Calculated properties

1. Fe5Co6Si (Immm, orthorhombic), (001) surface, 5.9 Å thick: DFT-PBEsol net magnetization 1.81 Bohr magnetons per atom
2. Ti2ZrMoS8 (C2/m, monoclinic): DFT-r2SCAN net magnetization 0.17 Bohr magnetons per atom
3. SrMg2Ir2, (100) film, about 11 Å thick (on the ordered crystal's own axes), with Co for the outermost Ir: DFT-r2SCAN net magnetization 0.23 Bohr magnetons per atom
4. Ti5TaCo6, (010)-cut slab, film thickness ~12 Å, {110}-oriented with respect to the parent cubic axes: MS-B86bl (remark: doubtful) net magnetization 0.31 Bohr magnetons per atom
5. Ta2VFe (P4/mmm, tetragonal), (110) surface, 8.7 Å thick: DFT (LDA) net magnetization 0.00 Bohr magnetons per atom
6. CoCu8 (I4/mmm), (001) surface, 5.3 Å film: r2SCAN+rVV10 net magnetization 0.19 Bohr magnetons per atom
7. half-Heusler DyPtSb, (110) surface, 4.6 Å thick: DFT-PBEsol net magnetization 1.59 Bohr magnetons per atom
8. Fe6Co (I4/mmm), (110) surface, 5.9 Å film: DFT-r2SCAN net magnetization 2.67 Bohr magnetons per atom
9. CaIrO3-type NaCoF3, (110) surface, 11.4 Å thick: DFT-HSE06 net magnetization 0.60 Bohr magnetons per atom
10. ErRuAuSn (I-4m2, tetragonal): DFT-PBEsol net magnetization 0.69 Bohr magnetons per atom
11. MnAu2Ag6 (C2/m, monoclinic), (001) surface, 12.1 Å thick: HLE17 net magnetization 0.51 Bohr magnetons per atom
12. FeHgO (C2/m): DFT (LDA) net magnetization 0.91 Bohr magnetons per atom
13. Fe2Pd8Au, (001) film, about 12 Å thick (on the ordered crystal's own axes), with Cu for the outermost Pd: DFT-PBEsol net magnetization 0.78 Bohr magnetons per atom
14. MnAg3Se4 (I-42m, tetragonal), (100) surface, 8.8 Å thick: r2SCAN+rVV10 net magnetization 0.26 Bohr magnetons per atom
15. SrMnTeO6 (P312, trigonal): BEEF-vdW net magnetization 0.33 Bohr magnetons per atom
16. Sc3CoCu2 (Cmmm, orthorhombic), (010) surface, 6.7 Å thick: HSE12s net magnetization 0.00 Bohr magnetons per atom
17. CrIr3 (Pm-3m, cubic), (111) surface, 8.7 Å thick: DFT-r2SCAN net magnetization 0.46 Bohr magnetons per atom
18. Ti4CrWGa4 (P4/m): TM net magnetization 0.24 Bohr magnetons per atom
19. CoPt2Ni3 (P-3m1, trigonal), (10-10) surface, 9.1 Å thick: r2SCAN+rVV10 net magnetization 0.87 Bohr magnetons per atom
20. HfMnIrRh (F-43m), (110) surface, 8.9 Å film: HISS net magnetization 1.24 Bohr magnetons per atom
21. VPt2S4Te2 (C2/m): MS0 net magnetization 0.15 Bohr magnetons per atom
22. TiCoAl (P-62m, hexagonal), (10-10) surface, 19.9 Å thick: DFT-r2SCAN (remark: doubtful: the cells may differ in a second way, such as a distortion that only some of them made, so their differences needn't come from the stated change) net magnetization 0.15 Bohr magnetons per atom
23. NbCo5 (Cmmm), (100) surface, 3.6 Å film: DFT-r2SCAN net magnetization 1.26 Bohr magnetons per atom
24. RuPd2O6 (P-31m): rVV10 net magnetization 0.22 Bohr magnetons per atom
25. Fe2Ga2S5 (P-3m1, trigonal), two-dimensional (2D) nanosheet, 1-layer slab: DFT (LDA) (remark: not the ground state) net magnetization 0.80 Bohr magnetons per atom
26. rutile VO2 (P42/mnm): DFT (LDA) net magnetization 0.31 Bohr magnetons per atom
27. Np2Pt2In (P4/mbm, tetragonal), (100) surface, 3.8 Å thick: DFT-PBEsol (remark: not the ground state) net magnetization 1.69 Bohr magnetons per atom
28. Mn5Co (Cmmm, orthorhombic): LDA+SOC net magnetization 0.00 Bohr magnetons per atom
29. Re2Pd5Cu (I4/mmm): DFT-r2SCAN (remark: doubtful) net magnetization 0.73 Bohr magnetons per atom
30. L12 PtNi3 (Pm-3m), (111) surface, 8.3 Å film: HSEsol (remark: doubtful) net magnetization 0.87 Bohr magnetons per atom
31. Co2Ag3Al3 (Cm, monoclinic), (010) surface, 7.2 Å thick: DFT-HSE06 net magnetization 0.44 Bohr magnetons per atom
32. Co5Ni4CuAg2 (Cm, monoclinic): BEEF-vdW net magnetization 0.87 Bohr magnetons per atom